Calculated properties

At the r²SCAN molecular dynamics level, one impact of a neutral 25 eV F atom on uncovered (-111) face of HfO2 in the monoclinic phase (perpendicular incidence, aimed 0.1 Å off the highest Hf atom, path 1.69 Å from O (at the top) and 0.10 Å from Hf (0.9 Å below the top), substrate at 0 K, depths from the host's highest atom, positive downward, negative above) (remark: the pseudopotentials make the closest collision's repulsion too high; one trajectory, not a mean) shows a depth of the projectile at t = 23.9 fs of -0.72 Å, a depth of the projectile at t = 28.7 fs of -1.35 Å, a depth of the projectile at t = 33.6 fs of -1.97 Å and a depth of the projectile at t = 38.7 fs of -2.59 Å.

At the r²SCAN molecular dynamics level, one impact of a neutral 50 eV Ar atom on Si(100)-(2×1) with F-saturated dimers (1 F on each dimer Si) (off-normal angle 75°, line of incidence missing F at 1.5 Å above the top by 0.63 Å and F at 1.5 Å above the top by 1.83 Å, substrate at 0 K, z measured downward from the highest host atom, z < 0 above) (remark: one trajectory, not a mean) shows a depth of the projectile at t = 25.9 fs of -3.70 Å, a depth of the projectile at t = 30.1 fs of -3.53 Å, a depth of the projectile at t = 51.1 fs of -2.74 Å, a depth of the projectile at t = 60 fs of -2.50 Å, a depth of the projectile at t = 72.9 fs of -2.84 Å and a depth of the projectile at t = 111.2 fs of -4.36 Å.

At the r²SCAN molecular dynamics level, one impact of a neutral 25 eV Ar atom on β-Si3N4 (0001) with surface densities of 6.0 Si–H and 6.0 NH per square nanometre (vertical incidence, aimed 0.1 Å from the highest Si, line passing 0.90 Å from an H at z = +1.0 Å and 0.10 Å from an Si at z = −0.1 Å (z up from the top), slab 0 K, depth below the host's top atom, negative above) (remark: one trajectory, not a mean) shows a depth of the projectile at t = 55.2 fs of -1.33 Å, a depth of the projectile at t = 72.6 fs of -1.93 Å and a depth of the projectile at t = 89.8 fs of -2.56 Å.